Computed values

Compound	System	Method	Remark	Initial-state O 1s binding-energy shift (relative to its element's mean in the defect-free film) [eV]	Initial-state O 1s binding-energy shift (relative to the same atom without the defect) [eV]
amorphous InGaZnO4 of low density (5.53 g/cm³)	O atom (bonded to 2 In and 1 Zn; 3.30 Å from the defect) at an O vacancy holding one H (charge -1; as H on metal; the missing O was bonded to 3 In and 1 Ga; nearest metals Ga at 2.0 Å, In at 2.2 Å, In at 2.3 Å, In at 2.7 Å and In at 3.0 Å)	DFT (r2SCAN)	not checked against measurements; a learned potential made the glass; metals trap two of the electrons, and in HSE06 such forms are almost never as stable as charge +1; without the cell's charged background, about 0.2 eV higher per unit of positive charge; with the core hole its sign may differ	-0.47	0.11